Compound  Space group  System  Theory  Remark  Result
4H-silicon carbide  -  Cd atom occupying a Si lattice site, 4H, Si(h) site, charge state +1, 3 unpaired electrons, free-carrier scattering neglected, defect concentration 1×10²⁰ cm⁻³, directionally averaged  HSE06 (partly with r²SCAN force constants) + T-matrix and Boltzmann transport  the same calculation in r2SCAN missed its lab check on dopants that give free carriers; the defect's scattering is probably a little low; leaves out scattering by the defect's spin or reorientation; from a small supercell, whose images affect the defect strongly  lattice thermal conductivity at 300 K (free paths limited by boundaries to 20 nm) 25.5 W/(m K); lattice thermal conductivity at 300 K (free paths limited by boundaries to 100 nm) 54.2 W/(m K); lattice thermal conductivity at 300 K (free paths limited by boundaries to 1000 nm) 87.5 W/(m K)
beta-gallium oxide  C2/m, No. 12  Sr atom occupying a Ga lattice site, octahedral Ga site, -1 charge state, phonon-carrier scattering neglected, defect concentration 1×10²⁰ cm⁻³, lattice parameters b < c < a  HSE06 (partly with r²SCAN force constants) + T-matrix and Boltzmann transport  the same calculation in r2SCAN missed its lab check on dopants that give free carriers; the defect's scattering is probably a little low  lattice thermal conductivity at 300 K (along a) 9.78 W/(m K); lattice thermal conductivity at 300 K (along b) 15.6 W/(m K); lattice thermal conductivity at 300 K (perpendicular to a and b) 12.7 W/(m K)